| Compound | Space group | Theory | Remark | Formation energy referenced to the Cmcm phases of LaZn₄ and LaAg₄ [meV per atom] |
|---|---|---|---|---|
| La₂Zn₃Ag₅ intermetallic | C2 | DFT (r2SCAN) | doubtful: the cell and its end members may not have kept one structure | 9.636 |